DFT results

Q: What does r2SCAN+rVV10 give for the potassium strontium scandium bromide KSrScBr₆ [P3̄1c, no. 163]?
A: The field gradient Vzz (K) is 0.173 ×10²¹ V/m², the field gradient's asymmetry (K) is 0.00, the quadrupole coupling size (K) is 0.253 MHz, the highest NQR line (K) is 0.126 MHz, the field gradient Vzz (Sr) is 2.42 ×10²¹ V/m² and the field gradient's asymmetry (Sr) is 0.00.